First-principles data

TaNbV2O10 (space group Pm), +1% [010] uniaxial strain / DFT-PBE / lattice parameter a: 4.018 Å / b: 3.771 Å / length of lattice vector c: 12.39 Å / ρ: 4.739 g/cm^3 / average nearest-neighbour interatomic distance: 1.792 Å / shortest Ta–X distance (X in the first shell): 1.837 Å